An O atom (in a molecule with no bond to the surface; bonded to H and C; accepting 2 H bonds from O, donating an H bond to O) of intact adsorbed tBuOH on a-SiO2 functionalized with OH at 4.1 groups/nm² (surface concentration Γ = 0.69 nm⁻²) was studied in HSE06 ΔSCF on r2SCAN+rVV10 geometries (remark: its lab check passed, but had no case like this; one small patch, and a learned potential made the glass; the surface is metastable, as it has a lower form), where its O 1s binding energy (referenced to the vacuum level of the adsorbate-free surface, calibrated to one measured line) equals 538.71 eV and its O 1s chemical shift referenced to the substrate's own O 1s line equals 0.54 eV.

Within PBEsol ΔSCF on r2SCAN+rVV10 geometries, a surface O atom (bonded to 2 Hf; accepting an H bond from N; 0.1 Å below the adsorbate-free surface's top heavy atom) beside reacted Zr(NMe2)4 (turned into C8H26N4Zr (with H2 from the slab, on O)) on HfO2(001) (monoclinic, hydroxylated, bridging OH at 7.6 nm⁻²) (surface concentration Γ = 0.95 nm⁻²) (remark: its lab check passed, but had no case like this; other products may be lower) is found to have an O 1s binding energy (referenced to the vacuum level of the adsorbate-free surface, calibrated to one measured line) of 534.34 eV and an O 1s chemical shift referenced to the substrate's own O 1s line of -1.07 eV.

A surface O atom (bonded to H and 2 Al; level with the adsorbate-free surface's top heavy atom) beside reacted HBr (split into Br (on Al) and H (on O)) on pristine surface of amorphous Al2O3 (surface concentration Γ = 0.90 nm⁻²) was studied in HSE06 ΔSCF on r2SCAN+rVV10 geometries (remark: its lab check passed, but had no case like this; one small patch, and a learned potential made the glass; other products may be lower), where its O 1s binding energy (referenced to the vacuum level of the adsorbate-free surface, calibrated to one measured line) equals 538.96 eV and its O 1s chemical shift referenced to the substrate's own O 1s line equals 2.13 eV.

Within PBEsol ΔSCF on r2SCAN+rVV10 geometries, an O atom (bonded to C and Al, and to Mg of the surface) of intact adsorbed AlMe2(OiPr) on clean MgO(100) surface (surface concentration Γ = 0.71 nm⁻²) (remark: its lab check passed, but had no case like this) is found to have an O 1s binding energy (referenced to the vacuum level of the adsorbate-free surface, calibrated to one measured line) of 535.75 eV and an O 1s chemical shift referenced to the substrate's own O 1s line of 1.71 eV.

Within PBEsol ΔSCF on r2SCAN+rVV10 geometries, a surface O atom (bonded to 3 Zn, and to Ti of the adsorbate; level with the adsorbate-free surface's top heavy atom; one of 2 alike) beside the adsorbed product of the step Ti(OiPr)4 → Ti(OiPr)3* + OiPr* on clean wurtzite ZnO(10-10) (surface concentration Γ = 0.75 nm⁻²) (remark: its lab check passed, but had no case like this; the product may have lower forms) is found to have an O 1s binding energy (referenced to the vacuum level of the adsorbate-free surface, calibrated to one measured line) of 535.67 eV and an O 1s chemical shift referenced to the substrate's own O 1s line of 0.05 eV.

Within PBEsol ΔSCF on r2SCAN+rVV10 geometries, an O atom (in C6H17HfN2O; bonded to H and Hf, and to Zr of the surface) of the adsorbed product of the step O-Hf(NEtMe)3* + H2O → O-Hf(NEtMe)2(OH)* + HNEtMe (earlier: Hf(NEtMe)4 binds at O-H and loses NEtMe as HNEtMe) on hydroxylated monoclinic ZrO2(001), with 7.5 bridging OH per nm² (coverage 0.93 per nm²) (remark: its lab check passed, but had no case like this; the product may have lower forms) is found to have an O 1s binding energy (referenced to the vacuum level of the adsorbate-free surface, calibrated to one measured line) of 536.69 eV and an O 1s chemical shift referenced to the substrate's own O 1s line of 1.56 eV.